DFT results

At the HSE06+D3(BJ) level, alpha-SeO2 (under +0.75% shear between [110] and [001]) shows a computed band gap of 5.19 eV.